Calculated properties

Calculations on MgAg2SiS4 [I-4, #82] with BLYP (remark: without LO-TO splitting) yield a maximum zone-center phonon frequency (no LO-TO splitting) of 450 cm^-1.

With Stillinger-Weber (force field), we obtain for Zn3SSe2 [I-4m2, #119] (-3% uniaxial strain parallel to [001]) (remark: without LO-TO splitting) a maximum zone-center phonon frequency (no LO-TO splitting) of 437 cm^-1.